First-principles data

Task: estimate the r2SCAN result for Ni3ZnB (Pm-3m).
Answer: shear elastic modulus 48 GPa and modulus of elasticity in tension 132 GPa

Task: estimate the r2SCAN+rVV10 result for TlBiCd3Te5 (R3m).
Answer: shear elastic modulus 12.5 GPa and modulus of elasticity in tension 33.8 GPa

Q: What does r2SCAN give for Li7PbBi (P3m1) (no spin)?
A: The shear elastic modulus is 22 GPa and the modulus of elasticity in tension is 51 GPa.

Q: What does PBE give for laurite (ruthenium disulfide)?
A: The shear elastic modulus is 122 GPa and the modulus of elasticity in tension is 297 GPa.

Q: What does r2SCAN give for CrFeB3 (Cmcm)?
A: The shear elastic modulus is 195 GPa and the modulus of elasticity in tension is 463 GPa.

Q: What does r2SCAN give for EuGaGe (P6_3/mmc)?
A: The shear elastic modulus is 43.3 GPa and the modulus of elasticity in tension is 103 GPa.

Task: estimate the r2SCAN result for CaBeSi (I4_1md).
Answer: shear elastic modulus 50 GPa and modulus of elasticity in tension 121 GPa

Task: estimate the r2SCAN result for PaMn2P2 (I4/mmm).
Answer: shear elastic modulus 65.1 GPa and modulus of elasticity in tension 170 GPa